rev-vdW-DF2 predicts that the (110) surface of TaNbC2 (P4/mmm) (8.9 Å film) (remark: doubtful: it includes the strain energy of another functional's geometry) has a surface energy of 1.92 J/m2. PBE gives TaCu3Se2S2 (Cmm2) a formation energy per atom of -0.58 eV/atom. r2SCAN predicts that a neutral nitrogen monovacancy (next to 6 Ti) in Ti4ZrHfN6 (P-1) (24-atom supercell, referenced to the pure elements) has a formation energy E_f of 3.08 eV. PW91 gives wurtzite magnesia (P63mc) a calculated widest DOS gap near the Fermi level EF of 3.442 eV and a calculated HOMO-LUMO energy gap ΔEHL of 3.442 eV. In the lab, MgO (rock-salt, Fm-3m) shows a band gap of 7.8 eV (approximate). LDA gives ordered In0.8Al0.2P0.6As0.4 (R3m) a bulk modulus B of 69 GPa. r2SCAN gives CdKSb (P4/nmm) a calculated HOMO-LUMO energy gap ΔEHL of 0.057 eV. PBE predicts that the (001) surface plane of ullmannite-type PdSbTe (6.6 Å thin film) has a surface energy of 0.42 J/m2. HSE06@PBE predicts that a sheet of Bi3SbTe6 (Pm) (1-layer-thick film) has a VBM depth below vacuum of 5.49 eV. r2SCAN predicts that a neutral native sulfur interstitial in ordered CdS0.5Se0.5 (P3m1) (36 atoms/cell) has a largest displacement of a host atom of 1.121 Å. PBEsol gives the (001) surface plane of Al2Ga2SiO8 (C2/m) (15.0 Å thin film) (remark: doubtful: it includes the strain energy of another functional's geometry) a surface energy of 2.01 J/m2. AM05 gives ordered In0.25Al0.75 (P63/mmc) (remark: doubtful) a DOS near EF (about ±0.2 eV) of 0.384 states/eV per atom. EAM (force field) gives the (110) surface of Ti2MoAl (Fm-3m) (6.7 Å film) a surface energy of 1.36 J/m2.